Calculated properties

* PtScSn [P-62c, #190]: DFT (r2SCAN) (remark: metallic, and in good metals electrons carry most of the heat) B/G ratio 2.14, longitudinal elastic wave velocity (v_l) 4.55 km s⁻¹, S-wave velocity V_S 2.44 km s⁻¹, average sound velocity 2.72 km s⁻¹, Debye temperature 302 K, amorphous limit of the lattice thermal conductivity 0.73 W m-1 K-1
* SrCaPd2Al4 [Amm2]: DFT (r2SCAN) (remark: metallic, and in good metals electrons carry most of the heat) B/G ratio 1.60, longitudinal elastic wave velocity (v_l) 4.91 km s⁻¹, S-wave velocity V_S 2.86 km s⁻¹, average sound velocity 3.18 km s⁻¹, Debye temperature 341 K, amorphous limit of the lattice thermal conductivity 0.77 W m-1 K-1
* BiFeO5Zn [P21/c, #14]: r2SCAN+U B/G ratio 2.98, longitudinal elastic wave velocity (v_l) 4.98 km s⁻¹, S-wave velocity V_S 2.40 km s⁻¹, average sound velocity 2.70 km s⁻¹, Debye temperature 335 K, amorphous limit of the lattice thermal conductivity 0.95 W m-1 K-1
* Al5Ni6Ti [Immm, #71]: DFT (r2SCAN) (remark: metallic, and in good metals electrons carry most of the heat) B/G ratio 2.21, longitudinal elastic wave velocity (v_l) 6.78 km s⁻¹, S-wave velocity V_S 3.60 km s⁻¹, average sound velocity 4.03 km s⁻¹, Debye temperature 523 K, amorphous limit of the lattice thermal conductivity 1.5 W m-1 K-1